Computed values

According to PBEsol, Si substituting for In (Si_In) in Sr3MgIn [C2/c, no. 15] (1 out of 6) has a substitution energy E_sub of 0.37 eV.

At the r2SCAN level, Nb substituting for Ta in Ta3W2Mo3 [R-3m] (1 in 12) shows a substitution energy E_sub of 0.13 eV.

At the r2SCAN level, Ga substituting for Al (Ga_Al) in LaPtNiAl [R3m, no. 160] (1 out of 8) shows a substitution energy E_sub of 0.24 eV.

According to r2SCAN+SOC, Cu substituting for Ga in Ba3Ga2Al3 [P63/mmc] (1 in 8) has a substitution energy E_sub of 1.04 eV.

At the r2SCAN+SOC level, Zn substituting for Si (Zn_Si) (4-fold site) in La2TiRh4Si3 [C222, no. 21] (1 out of 9) (remark: doubtful: it includes the strain energy of another functional's geometry) shows a substitution energy E_sub of 1.28 eV.

At the PBEsol level, Cd substituting for In (Cd_In) (site 1 of 2) in In2Al4N5As [P3m1, no. 156] (1 out of 6) shows a substitution energy E_sub of 0.38 eV.

According to MACE-MPA-0 (machine-learned potential), Cd substituting for Hg (site 4 of 4) in Hg4STe3 [R3m] (1 in 16) has a substitution energy E_sub of -0.67 eV.

At the r2SCAN level, Cd substituting for Mg (Cd_Mg) (next to 8 Au and 6 Mg) in Mg4YAu5 [P4/mmm, no. 123] (1 out of 16) shows a substitution energy E_sub of 0.72 eV.

At the r2SCAN+rVV10 level, Au substituting for Pt in ScPtGe [Pnma] (1 in 8) shows a substitution energy E_sub of 1.16 eV.

At the PBEsol level, B substituting for N in Sr4In2N [I41/amd] (1 in 4) (remark: doubtful: a missing or small moment may come from starting with too little spin, or none) shows a substitution energy E_sub of 4.62 eV.

According to rev-vdW-DF2, Pd substituting for Pt (Pd_Pt) in La6Ir2PtNi [R3, no. 146] (1 out of 4) (remark: doubtful: it includes the strain energy of another functional's geometry) has a substitution energy E_sub of 0.66 eV.

At the PET-MAD-S 1.6 (machine-learned potential) level, Si substituting for Ga (Si_Ga) in Sr3Ir4Ga4 [I-42m, no. 121] (1 out of 12) shows a substitution energy E_sub of -0.78 eV.

According to r2SCAN, Sb substituting for S (Sb_S) (next to 6 Mg) in MgPbSSe [P-6m2, no. 187] (1 out of 8) has a substitution energy E_sub of 3.16 eV.

At the PBEsol level, Bi substituting for Si (Bi_Si) in HP3-SiS2 (1 out of 16) shows a substitution energy E_sub of 2.69 eV.

According to PET-OMat-S (machine-learned potential), Fe substituting for Co (Fe_Co) in Ta4RhCo [P4/mcc, no. 124] (1 out of 4) has a substitution energy E_sub of 0.29 eV.

At the GAM level, Ag substituting for Ti (Ag_Ti) in Ti2In5 [P4/mbm, no. 127] (1 out of 8) (remark: doubtful: it includes the strain energy of another functional's geometry) shows a substitution energy E_sub of 1.10 eV.

According to r2SCAN+D3(BJ)+SOC, Si substituting for Al (Si_Al) in Sc5In2Al [Fmmm, no. 69] (1 out of 4) (remark: doubtful: it includes the strain energy of another functional's geometry) has a substitution energy E_sub of -0.36 eV.

According to HSE06, Sc substituting for Zr (Sc_Zr) in ordered MgZr0.5Ti0.5N2 [P2/m, no. 10] (1 out of 4) (remark: doubtful: it includes the strain energy of another functional's geometry) has a substitution energy E_sub of 1.53 eV.

At the LDA level, Ta substituting for Mo (Ta_Mo) (site 4 of 4) in ordered MoGe0.75Si1.25 [P4mm, no. 99] (1 out of 16) (remark: doubtful: it includes the strain energy of another functional's geometry) shows a substitution energy E_sub of 0.20 eV.

According to optB86b-vdW, Ir substituting for Rh (Ir_Rh) in a sheet of RhSbS3 (1 out of 8) (remark: doubtful: it includes the strain energy of another functional's geometry) has a substitution energy E_sub of 0.38 eV.

At the HSE06 level, Cd substituting for Sb (Cd_Sb) (9-fold site) in Ti2SiSb3 [P-4m2, no. 115] (1 out of 12) (remark: doubtful: it includes the strain energy of another functional's geometry) shows a substitution energy E_sub of 1.26 eV.

According to WC, In substituting for Sn in Ba3LaSn2O9 [P-3m1] (1 in 4) (remark: doubtful: it includes the strain energy of another functional's geometry) has a substitution energy E_sub of 2.28 eV.

At the AM05 level, Zn substituting for Mg (site 3 of 3) in Mg5Y3 [Cmmm] (1 in 20) (remark: doubtful: it includes the strain energy of another functional's geometry) shows a substitution energy E_sub of -0.35 eV.

At the SevenNet-l3i5 (machine-learned potential) level, Te substituting for Se (Te_Se) in chalcopyrite AgAlSe2 [I-42d, no. 122] (1 out of 16) shows a substitution energy E_sub of 0.61 eV.

At the optB88-vdW level, Ca substituting for Y (Ca_Y) in Mg4LaY [F-43m, no. 216] (1 out of 8) (remark: doubtful: it includes the strain energy of another functional's geometry) shows a substitution energy E_sub of -0.28 eV.

According to LDA, Si substituting for In (Si_In) in Mg2Ni3In3 [P63/mcm, no. 193] (1 out of 12) (remark: doubtful: it includes the strain energy of another functional's geometry) has a substitution energy E_sub of -0.56 eV.

According to HSE06, Sb substituting for As (Sb_As) in Cu3AsS2Se2 [Fmm2, no. 42] (1 out of 4) has a substitution energy E_sub of -0.21 eV.

At the MACE-MPA-0 (machine-learned potential) level, Cl substituting for O in KTaO3 [Pm-3m] (1 in 24) shows a substitution energy E_sub of 3.08 eV.

According to r2SCAN, Mg substituting for Ti (Mg_Ti) in Ti4Ir7Si6 [Im-3m, no. 229] (1 out of 8) has a substitution energy E_sub of 0.49 eV.

According to r2SCAN, Cr substituting for Mn in MnBiAsO5 [P-1] (1 in 4) has a substitution energy E_sub of 0.63 eV.

At the BLYP level, Ca substituting for Rb in Rb2HgSnTe4 [I-42m] (1 in 8) (remark: doubtful: it includes the strain energy of another functional's geometry) shows a substitution energy E_sub of -0.02 eV.

At the r2SCAN+SOC level, Hf substituting for Ta (Hf_Ta) (site 2 of 3) in TiTa3Mo4 [P4/mmm, no. 123] (1 out of 12) (remark: doubtful: it includes the strain energy of another functional's geometry) shows a substitution energy E_sub of 0.64 eV.